DFT results

Task: estimate the Boltzmann equation in r2SCAN, with Cd's mass set to 24.3 result for spinel Y2CdS4 (temperature: 300, mass of: Cd, mass: 24.3).
Answer: mean lattice thermal conductivity at 300 K by the Boltzmann equation in r2SCAN, with one element's mass changed 7.09 W/(m K), lattice thermal conductivity in its best direction at 300 K by the Boltzmann equation in r2SCAN, with one element's mass changed 7.09 W/(m K), lattice thermal conductivity in its worst direction at 300 K by the Boltzmann equation in r2SCAN, with one element's mass changed 7.09 W/(m K), ratio of the best direction's lattice thermal conductivity to the worst's at 300 K by the Boltzmann equation in r2SCAN, with one element's mass changed 1.00, mean lattice thermal conductivity with one isotope of each element at 300 K by the Boltzmann equation in r2SCAN, with one element's mass changed 7.11 W/(m K) and mean width of the phonons, as a share of their frequency, at 300 K by the Boltzmann equation in r2SCAN, with one element's mass changed 1.4 %

Q: What does Boltzmann equation in r2SCAN+rVV10, with Ga's mass set to 116.6 give for trigonal GaZrS3 in P3m1 (temperature: 300, mass of: Ga, mass: 116.6)?
A: The mean lattice thermal conductivity at 300 K by the Boltzmann equation in r2SCAN, with one element's mass changed is 11.39 W/(m K), the lattice thermal conductivity in its best direction at 300 K by the Boltzmann equation in r2SCAN, with one element's mass changed is 16.67 W/(m K), the lattice thermal conductivity in its worst direction at 300 K by the Boltzmann equation in r2SCAN, with one element's mass changed is 0.84 W/(m K), the ratio of the best direction's lattice thermal conductivity to the worst's at 300 K by the Boltzmann equation in r2SCAN, with one element's mass changed is 19.85, the mean lattice thermal conductivity with one isotope of each element at 300 K by the Boltzmann equation in r2SCAN, with one element's mass changed is 11.93 W/(m K) and the mean width of the phonons, as a share of their frequency, at 300 K by the Boltzmann equation in r2SCAN, with one element's mass changed is 2.4 %.

Q: What does Boltzmann equation in r2SCAN, with Mg's mass set to 65.4 give for spinel MgRh2O4 in Fd-3m (temperature: 300, grain: 20, mass of: Mg, mass: 65.4)?
A: The mean lattice thermal conductivity at 300 K by the Boltzmann equation in r2SCAN, with one element's mass changed is 49.43 W/(m K), the lattice thermal conductivity in its best direction at 300 K by the Boltzmann equation in r2SCAN, with one element's mass changed is 49.43 W/(m K), the lattice thermal conductivity in its worst direction at 300 K by the Boltzmann equation in r2SCAN, with one element's mass changed is 49.43 W/(m K), the ratio of the best direction's lattice thermal conductivity to the worst's at 300 K by the Boltzmann equation in r2SCAN, with one element's mass changed is 1.00, the mean lattice thermal conductivity with one isotope of each element at 300 K by the Boltzmann equation in r2SCAN, with one element's mass changed is 52.84 W/(m K) and the mean width of the phonons, as a share of their frequency, at 300 K by the Boltzmann equation in r2SCAN, with one element's mass changed is 0.3 %.

Task: estimate the Boltzmann equation in r2SCAN, with Ge's mass set to 195.1 result for pyrochlore Y2Ge2O7 (temperature: 300, grain: 20, mass of: Ge, mass: 195.1).
Answer: mean lattice thermal conductivity at 300 K by the Boltzmann equation in r2SCAN, with one element's mass changed 7.68 W/(m K), lattice thermal conductivity in its best direction at 300 K by the Boltzmann equation in r2SCAN, with one element's mass changed 7.68 W/(m K), lattice thermal conductivity in its worst direction at 300 K by the Boltzmann equation in r2SCAN, with one element's mass changed 7.68 W/(m K), ratio of the best direction's lattice thermal conductivity to the worst's at 300 K by the Boltzmann equation in r2SCAN, with one element's mass changed 1.00, mean lattice thermal conductivity with one isotope of each element at 300 K by the Boltzmann equation in r2SCAN, with one element's mass changed 7.79 W/(m K) and mean width of the phonons, as a share of their frequency, at 300 K by the Boltzmann equation in r2SCAN, with one element's mass changed 2.1 %